Ag2NiCr2Se6 in C2/m | r2SCAN | elastic stiffness constant C11 117 GPa | elastic stiffness constant C12 45.7 GPa | elastic stiffness constant C13 46.6 GPa | elastic stiffness constant C22 108 GPa | elastic stiffness constant C23 40.6 GPa | elastic stiffness constant C33 81.6 GPa
β-strontium imide | r2SCAN | elastic stiffness constant C44 27.1 GPa | elastic stiffness constant C55 39.8 GPa | elastic stiffness constant C66 47.8 GPa
monoclinic Pd2NiBa6 in C2/m | r²SCAN+rVV10 | elastic stiffness constant C46 2.5 GPa
orthorhombic lithium cuprate in Immm | r2SCAN | elastic stiffness constant C11 297 GPa | elastic stiffness constant C12 32.1 GPa | elastic stiffness constant C13 73.3 GPa | elastic stiffness constant C22 135 GPa | elastic stiffness constant C23 57.6 GPa | elastic stiffness constant C33 193 GPa
LaAu3Ga4 in P4/mmm | r2SCAN | elastic stiffness constant C11 134 GPa | elastic stiffness constant C12 65.3 GPa | elastic stiffness constant C13 86.7 GPa | elastic stiffness constant C33 119 GPa | elastic stiffness constant C44 28.9 GPa | elastic stiffness constant C66 16.2 GPa
monoclinic indium(III) chloride in C2/m | r²SCAN+rVV10 | elastic stiffness constant C46 -1.3 GPa
AsN in C2/m | r²SCAN+rVV10 | elastic stiffness constant C46 1.8 GPa
tetragonal TaYSi in P4/nmm | r2SCAN | elastic stiffness constant C11 172 GPa | elastic stiffness constant C12 131 GPa | elastic stiffness constant C13 56.5 GPa | elastic stiffness constant C33 188 GPa | elastic stiffness constant C44 74.0 GPa | elastic stiffness constant C66 119 GPa
monoclinic Sn2Ag3Ca2 in C2/m | r2SCAN | elastic stiffness constant C44 33.9 GPa | elastic stiffness constant C55 22.0 GPa | elastic stiffness constant C66 24.7 GPa | elastic stiffness constant C15 3.2 GPa | elastic stiffness constant C25 -6.8 GPa | elastic stiffness constant C35 6.7 GPa
Er2Cu(SO4)2(TeO3)2 in P-1 | r2SCAN | elastic stiffness constant C24 -0.8 GPa | elastic stiffness constant C25 -5.8 GPa | elastic stiffness constant C26 -2.9 GPa | elastic stiffness constant C34 -0.7 GPa | elastic stiffness constant C35 -3.0 GPa | elastic stiffness constant C36 12.1 GPa
monoclinic AgBSe2 in Cc | r2SCAN | elastic stiffness constant C11 31.6 GPa | elastic stiffness constant C12 14.9 GPa | elastic stiffness constant C13 32.4 GPa | elastic stiffness constant C22 55.5 GPa | elastic stiffness constant C23 36.7 GPa | elastic stiffness constant C33 88.3 GPa
Sc6ZnAl5 in Cmmm | r2SCAN | elastic stiffness constant C44 96.7 GPa | elastic stiffness constant C55 97.4 GPa | elastic stiffness constant C66 13.5 GPa